Calculated properties

Calculations on Nb2PdTe4 (space group C2/m) with r2SCAN meta-GGA yield a bulk elastic modulus of 73 GPa. With r2SCAN+rVV10 shifted to the HSE06 gap, we obtain for CsK₃ZnSb₂ (space group P6₃/mmc, #194) a n⊥c (λ = 589 nm) of 2.62 and a refractive index along the c axis at 589 nm of 3.80. With r2SCAN meta-GGA, we obtain for ordered BaCd₀.₅Zn₀.₅OSe (space group P3m1, #156) a hull distance of 24 meV/atom, an E_coh of 4.09 eV per atom and a volumetric mass density of 5.49 g/cm3. With r2SCAN shifted to the HSE06 gap, we obtain for Dy₂GeTaN₅ (space group Cmc2₁, #36) a refractive index n (λ → ∞) of 2.83, an electronic part of the relative permittivity (εel) of 8.03, a refractive index at 589 nm of 3.06, a long-wavelength Δn of 0.266, a birefringence at 589 nm of 0.234 and a direct absorption onset at α = 1 μm⁻¹ of 1.62 eV. With r2SCAN meta-GGA, we obtain for Ti₄Fe₂As₃ (space group Amm2, #38) a magnetization M of 0.0 μB per atom. Calculations on Zr2RuGe2 (space group C2/m) with r2SCAN meta-GGA yield an average QTAIM charge of Zr of 1.46 e, an average QTAIM charge of Ru of -0.98 e and an average QTAIM charge of Ge of -0.97 e. Calculations on MAB phase manganese aluminium boride (space group Cmmm, #65) with r2SCAN meta-GGA (remark: metallic, and in good metals electrons carry most of the heat) yield a Pugh's ratio B/G of 0.98, a compressional wave velocity of 7.68 km/s, a transverse wave speed cT of 5.05 km/s, an average sound velocity of 5.53 km/s, a T_Debye of 774 K and a κL,min of 2.2 W/m·K. Calculations on K2ScCl5 (space group Pnma) with r2SCAN+rVV10 yield a main component Vzz of the EFG tensor at Sc of -1.18 ×10²¹ V/m², a η of the EFG at Sc of 0.56, a modulus of the scandium nuclear quadrupole coupling e²Qq/h of 6.26 MHz and a highest NQR transition frequency for Sc of 1.30 MHz. Calculations on Cu₃B₆O₁₂·H₂O (space group Fdd2, #43) with r2SCAN+U yield a spin splitting between the valence band edges of 0.07 eV and an opposite-spin CBM relative to the overall CBM of 0.00 eV. With r2SCAN meta-GGA, we obtain for Bi₇Ta₃O₁₈ (space group P1, #1) an electron DOS effective mass of 1.3 m_e, an effective conduction band density of states (300 K) of 3.6e+19 cm^-3, a gap to the next-higher conduction band of 0.05 eV, an effective mass of a hole (m*h) of 6.9 m_e, a hole density-of-states effective mass of 5.6 m_e and an effective valence band density of states (300 K) of 3.3e+20 cm^-3. Calculations on CrMn6Al5 (space group Cmmm) with r2SCAN meta-GGA yield a Cr 3d partial density of states at the Fermi level per eV per Cr atom of 0.44, a Mn 3d partial density of states at the Fermi level per eV per Mn atom of 0.64 and an Al 3p partial density of states at the Fermi level per eV per Al atom of 0.19. With r2SCAN+rVV10, we obtain for Sr₃AgBi₃ (space group C2/m, #12) an ωp of 1.64 eV, an rms electron group velocity at EF of 6.06 ×10⁵ m/s, a figure of merit ρ0λ of 117 ×10⁻¹⁶ Ω m², a smallest principal plasma frequency of 0.82 eV, a largest intraband plasma frequency of 2.25 eV and a product of bulk resistivity and mean free path (ρ0λ) along the optimal axis of 63.2 ×10⁻¹⁶ Ω m².